Q: What does rev-vdW-DF2 give for InAl3P3Sb in Pmm2?
A: The volume is 24.2 Å³ per atom.